orthorhombic Pb31CrSe32 (lead chromium selenide) (space group Fmm2)
functional: r²SCAN+rVV10
formation enthalpy: -0.7 eV per atom

rock-salt MgS (space group Fm-3m)
functional: DFT (r2SCAN)
formation enthalpy: -1.7 eV per atom
expt.: formation enthalpy -345.7 kJ/mol (niningerite, 298.15 K)

CrVO4-type InPO4 (space group Cmcm)
functional: r²SCAN+rVV10
formation enthalpy: -2.3 eV per atom

rhombohedral MgTiN2 (magnesium titanium nitride) (space group R-3m)
functional: DFT (r2SCAN)
formation enthalpy: -1.6 eV per atom

K2Si4O9 (space group P63/m)
functional: hybrid DFT (HSE06)
formation enthalpy: -2.7 eV per atom
expt.: K2Si4O9 (β): formation enthalpy -4330.4 kJ/mol (298 K)

tetragonal AgZn2AlO4 (silver zinc aluminum oxide) (space group I-42m)
functional: r²SCANh
formation enthalpy: -1.8 eV per atom

orthorhombic MgIrIn intermetallic (space group Pmmm)
functional: DFT (r2SCAN)
formation enthalpy: -0.4 eV per atom

HfTi2Tc (space group Immm)
functional: DFT (r2SCAN)
formation enthalpy: -0.3 eV per atom